Y2Mn2Co15 (space group R-3m); r²SCAN; density: 7.95 g/cm³; energy above competing phases: 2 meV/atom; cohesive energy: 4.61 eV/atom; states at Fermi level: 0.58 per eV per atom
Ca2Ge3O8 (space group R-3m); HSE; volume: 11.7 Å³ per atom
Cu3NbTe2S2 (space group Cmm2); HSE06+D3; net magnetic moment: 0.00 μB per atom
CaPtZn (space group Pnma), face: (1 0 1); r²SCAN; mean surface energy of the equilibrium shape: 0.98 J/m²; share of the equilibrium shape on its main form of face: 22 %; flatness of the equilibrium shape: 1.1; elongation of the equilibrium shape: 1.02; sphericity of the equilibrium shape: 0.95; formation energy of a 5 nm particle: -0.711 eV per atom